[DFT-r2SCAN] orthorhombic ScPd4ZnIn2 [Immm, #71]: mean density of states in a window of roughly ±0.4 eV centred on EF = 0.343 states/eV per atom
[HSEsol] monoclinic gadolinium digermanate (Gd2Ge2O7) [C2/m, #12]: hole eff. mass (directional harmonic avg.) = 2.054 m₀, highest spin moment of any atom = 6.926 μ_B